First-principles data

Formula; Space group; System; Method; Remark; Result
boron monoselenide; -; atomically thin sheet; HSE06+D3; -; computed band gap 3.52 eV
LaAg2Al2; #139; -; LDA; -; computed band gap 0.00 eV
Y2Ir3Ga; #166; -; MACE-MPA-0 (machine-learned potential); -; volume 18.2 Å³ per atom
CaLaGa4; #216; -; PBEsol; -; density of states within about 0.4 eV of the Fermi level 0.534 states/eV per atom
PbSi5; #11; -; PET-OMat-S (machine-learned potential); -; volume 23.2 Å³ per atom
Mg2TaPd3; P4/mmm; -; WC; -; computed band gap 0.00 eV
TaTiSi2; P21/m; 4 + 4 superlattice; LDA; -; density of states within about 0.4 eV of the Fermi level 0.514 states/eV per atom
Ta5VAu2; P-4m2; -; r²SCAN; -; "density of states within about 0.4 eV of the Fermi level 0.911 states/eV per atom; spin polarisation near the Fermi level 15.40 %; largest spin moment on one atom 1.485 μB"
MgZnC; #129; (1+1) SL; PBEsol; -; "onset of strong absorption (10 per μm) 2.347 eV; reflectance at 589 nm 32.93 %; refractive index at 589 nm 3.657; extinction coefficient at 589 nm 0.350; refractive index at 193 nm 2.054; extinction coefficient at 193 nm 2.799"
Zr2WSiGe; #10; (4+4) SL; r²SCAN; -; "density 8.915 g/cm³; mean distance to the nearest neighbour 2.588 Å; lattice constant a 6.733 Å; lattice constant b 3.811 Å; lattice constant c 13.56 Å; β of the conventional cell 90.00 °"
Ba2PtCuBi2; #187; -; BLYP; doubtful: it includes the strain energy of another functional's geometry; formation energy -0.73 eV per atom
Sc4ZrTiO2; P-3m1; 2 + 2 superlattice; LDA; doubtful: it includes the strain energy of another functional's geometry; formation energy -1.70 eV per atom
ordered Ta0.5Nb0.5RuCoAl; #115; (2+2) SL; SOGGA; -; net magnetic moment 0.24 μB per atom
Mo2Fe3Co2Ni3; #7; (2+2) SL; PBEsol; -; net magnetic moment 0.75 μB per atom
LaTeO; #64; -; LAK; doubtful: it includes the strain energy of another functional's geometry; formation energy -2.60 eV per atom
Nb2Te2Se; #12; -; PBEsol; -; density of states within about 0.4 eV of the Fermi level 0.418 states/eV per atom